First-principles data

crystal & symmetry & case & functional & remark & result \\
\hline
bare CoSi$_2$(111) slab whose topmost trilayer is Si–Co–Si & - & I atom (bonded to Hf, and to Co and Si of the surface; one of 2 alike) of intact adsorbed HfI4, coverage 0.91 per nm² & r2SCAN on r2SCAN+rVV10 geometries & at best metastable, as a reacted form is lower & ground-state Bader charge of I -0.34 e; I Bader charge (core-hole state, incl. hole charge) 0.02 e; extra electrons in the adsorbate's Bader volumes with the core hole relative to the ground state (overestimate of charge transfer) 0.74 \\
distorted cubic TaN(100) without adsorbates & - & I atom (in I2Si; bonded to Si, and to Ta of the surface; one of 2 alike) of reacted SiI4 (split into I2Si (on Ta) and 2 × I (on Ta)), coverage 0.65 per nm² & r2SCAN on r2SCAN+rVV10 geometries & the thin slab distorts; the surface is metastable, as it has a lower form; other products may be lower & ground-state Bader charge of I -0.47 e; I Bader charge (core-hole state, incl. hole charge) 0.03 e; extra electrons in the adsorbate's Bader volumes with the core hole relative to the ground state (overestimate of charge transfer) 0.64; peak-to-peak variation of the initial-state iodine 3d5/2 shift among like atoms 0.08 eV \\
OsAl & Pm-3m & I migration by the interstitial mechanism, at rest I takes a site of Al and pushes that atom out, at the highest saddle for diffusion in three dimensions, I next to 3 Os and 6 Al, host Os displaced off the lattice sites & r2SCAN & - & I Bader charge -0.63 e; QTAIM atomic basin volume of I 19.2 Å³ \\
pristine monoclinic HfO$_2$(-111) & - & I atom (in I3Ti; bonded to Ti, and to Hf of the surface) of reacted TiI4 (split into I3Ti (on Hf and O) and I (on Hf)), coverage 0.76 per nm² & r2SCAN on r2SCAN+rVV10 geometries & other products may be lower & ground-state Bader charge of I -0.52 e; I Bader charge (core-hole state, incl. hole charge) 0.08 e; extra electrons in the adsorbate's Bader volumes with the core hole relative to the ground state (overestimate of charge transfer) 0.23 \\
bare Cu(111) & - & I atom (bonded to 3 Cu of the surface; one of 3 alike) of reacted GaI3 (split into GaI (on Cu) and 2 × I (on Cu)), coverage 1.14 per nm² & r2SCAN on r2SCAN+rVV10 geometries & other products may be lower & ground-state Bader charge of I -0.32 e; I Bader charge (core-hole state, incl. hole charge) 0.05 e; extra electrons in the adsorbate's Bader volumes with the core hole relative to the ground state (overestimate of charge transfer) 0.73; peak-to-peak variation of the initial-state iodine 3d5/2 shift among like atoms 0.21 eV \\